{"compound": "BiPd5CsS2", "space_group": "#107", "method": "r2SCAN+rVV10", "density ρ [g/cm^3]": 8.51, "decomposition energy ΔEd (compound minus competing phases) [meV/atom]": 109, "cohesive energy of the solid [eV per atom]": 3.98, "DOS at the Fermi level [per eV per atom]": 0.78}
{"compound": "NaB2N2", "space_group": "#26", "method": "r2SCAN+rVV10, from the optical spectrum", "free-carrier plasma frequency ωp [eV]": 3.37}
{"compound": "La3Sr2N3H4", "space_group": "#139", "method": "r2SCAN with independent particles and G0W0's gap", "independent-particle electronic dielectric constant": 6.76}
{"compound": "W2RbSbO8", "space_group": "#9", "method": "DD-r2SCANH with spin-orbit coupling", "lowest direct band-to-band transition energy minus band gap in DD-r2SCANH [eV]": 0.03}
{"compound": "RhVSi", "space_group": "#62", "system": "nonmagnetic calculation", "method": "r²SCAN", "formation energy from the elements [eV per atom]": -0.71}
{"compound": "NiSrF6", "space_group": "#148", "method": "r2SCAN+U", "total magnetic moment per atom [μ_B/atom]": 0.00}
{"compound": "LaTlF4", "space_group": "#123", "method": "r²SCAN", "cell volume per atom [Å³ per atom]": 18.4}
{"compound": "Zn4KAs3", "space_group": "#166", "method": "r²SCAN", "formation energy from the elements [eV per atom]": -0.38}
{"compound": "defect chalcopyrite Al2CdTe4", "method": "DD-RSH-CAM with spin-orbit coupling", "calculated DD-RSH-CAM direct–fundamental gap difference Eg,dir − Eg [eV]": 0.02}
{"compound": "PaLiP2", "space_group": "#14", "method": "r2SCAN, of the electrons alone, at long wavelengths", "optical anisotropy Δn": 0.376, "RI": 4.729}
{"compound": "chromium selenide bromide (CrSeBr)", "space_group": "#59", "method": "r²SCAN", "electron DOS mass [m₀]": 2.01, "electron effective mass in the lightest direction [m₀]": 0.24, "maximum directional electron effective mass [m₀]": 12.4, "energy separation to the next conduction band at the CBM [eV]": 0.22, "hole DOS mass [m₀]": 0.69, "smallest principal effective mass of holes [m₀]": 0.08}
{"compound": "Sn2AsS", "space_group": "#166", "system": "compare: mixture", "method": "LDA against the same mixture", "ΔE_LDA vs. competing-phase mixture [meV/atom]": 58}
{"compound": "Pd4BaGe12", "space_group": "#204", "method": "PBEsol, at 300 K with vibrations", "PBEsol volume at room temperature including vibrational effects [Å³ per atom]": 19.31}
{"compound": "Hg3Tl", "space_group": "Pm-3m", "method": "r²SCAN", "density ρ [g/cm^3]": 12.25, "decomposition energy ΔEd (compound minus competing phases) [meV/atom]": -8, "cohesive energy of the solid [eV per atom]": 0.90, "DOS at the Fermi level [per eV per atom]": 0.29}
{"compound": "L12 Pd3Lu", "method": "r²SCAN", "lowest principal value of ρe-ph at room temperature from the r2SCAN functional [uOhm cm]": 8.69}
{"compound": "InPb3S3Br", "space_group": "#156", "method": "r²SCAN", "cell volume per atom [Å³ per atom]": 29.1}
{"compound": "NbHf2Sb", "space_group": "#82", "method": "r²SCAN", "formation energy from the elements [eV per atom]": -0.32}
{"compound": "PtSr2", "space_group": "#166", "method": "r2SCAN+rVV10", "calculated energy band gap [eV]": 0.00}
{"compound": "Cd2Pt2Sr", "space_group": "#139", "method": "r²SCAN", "intrinsic resistivity at 300 K [uOhm cm]": 11.5}
{"compound": "TaNaS3", "space_group": "#62", "method": "r²SCAN", "electron DOS mass [m₀]": 0.72, "electron effective mass in the lightest direction [m₀]": 0.15, "maximum directional electron effective mass [m₀]": 0.24, "energy separation to the next conduction band at the CBM [eV]": 0.04, "hole DOS mass [m₀]": 0.48, "smallest principal effective mass of holes [m₀]": 0.42}
{"compound": "Al3Zn2Sb3Se2", "space_group": "#5", "method": "a calculation of effective masses (r2SCAN on HSE06's structure, without spin-orbit coupling)", "avg. mh* [m₀]": 0.64, "electron DOS mass [m₀]": 0.12, "electron effective mass in the lightest direction [m₀]": 0.12, "maximum directional electron effective mass [m₀]": 0.13, "energy separation to the next conduction band at the CBM [eV]": 1.94, "hole DOS mass [m₀]": 1.65}
{"compound": "Hf2Nb5Ag", "space_group": "P4/mmm", "method": "r²SCAN", "cell volume per atom [Å³ per atom]": 18.9}
{"compound": "PdMoLi4Si2", "space_group": "#115", "method": "GGA-PBEsol", "cell volume per atom [Å³ per atom]": 13.6}
{"compound": "Bi2Th3Te", "space_group": "#123", "method": "r2SCAN+rVV10", "total magnetic moment per atom [μ_B/atom]": 0.09}